- hexagonal Zn₃Ag₂Ac in P6/mmm, no. 191: r²SCAN width of the photon-energy range with hyperbolic dispersion 0.00 eV, ⟨ε_2^inter⟩ (800–2500 nm) 40
- CrRh8 in I4/mmm: r²SCAN width of the photon-energy range with hyperbolic dispersion 0.00 eV, ⟨ε_2^inter⟩ (800–2500 nm) 76
- tetragonal Ga₆Zn₂Ba in P4/mmm, no. 123: r²SCAN width of the photon-energy range with hyperbolic dispersion 0.26 eV, ⟨ε_2^inter⟩ (800–2500 nm) 47
- MgInGa2 in Cmcm: r²SCAN width of the photon-energy range with hyperbolic dispersion 0.00 eV, ⟨ε_2^inter⟩ (800–2500 nm) 43
- hexagonal Ag₃Mg₆Ba₂ in P6̄2m, no. 189: r²SCAN width of the photon-energy range with hyperbolic dispersion 0.00 eV, ⟨ε_2^inter⟩ (800–2500 nm) 41
- tetragonal InNi₅Sb in P4/mmm, no. 123: r²SCAN width of the photon-energy range with hyperbolic dispersion 0.00 eV, ⟨ε_2^inter⟩ (800–2500 nm) 70
- orthorhombic Mg₆YCa in Amm2, no. 38: r²SCAN width of the photon-energy range with hyperbolic dispersion 0.00 eV, ⟨ε_2^inter⟩ (800–2500 nm) 42
- Sr2Pt2Zn in C2/c: r²SCAN width of the photon-energy range with hyperbolic dispersion 0.00 eV, ⟨ε_2^inter⟩ (800–2500 nm) 30
- monoclinic Ga₂Ba₃ in C2/c, no. 15: r²SCAN width of the photon-energy range with hyperbolic dispersion 0.00 eV, ⟨ε_2^inter⟩ (800–2500 nm) 27
- tetragonal GaZnPd₂Sr in I4̄m2, no. 119: r²SCAN width of the photon-energy range with hyperbolic dispersion 0.00 eV, ⟨ε_2^inter⟩ (800–2500 nm) 35
- rhombohedral Hf₂BSe in R3̄m, no. 166: r²SCAN width of the photon-energy range with hyperbolic dispersion 0.54 eV, ⟨ε_2^inter⟩ (800–2500 nm) 3.6
- Mg4RhIrSn2 in P-6m2: r²SCAN width of the photon-energy range with hyperbolic dispersion 0.26 eV, ⟨ε_2^inter⟩ (800–2500 nm) 16
- Mg2Cu2Al3 in C2/m: r²SCAN width of the photon-energy range with hyperbolic dispersion 0.00 eV, ⟨ε_2^inter⟩ (800–2500 nm) 36
- trigonal Al₄Rh₂Li₃ in P3̄m1, no. 164: r²SCAN width of the photon-energy range with hyperbolic dispersion 0.00 eV, ⟨ε_2^inter⟩ (800–2500 nm) 25
- La2NiPt4Ga3 in P-4m2: r²SCAN width of the photon-energy range with hyperbolic dispersion 0.00 eV, ⟨ε_2^inter⟩ (800–2500 nm) 46
- rhombohedral Zn₈AgSc₃ in R3m, no. 160: r²SCAN width of the photon-energy range with hyperbolic dispersion 0.00 eV, ⟨ε_2^inter⟩ (800–2500 nm) 51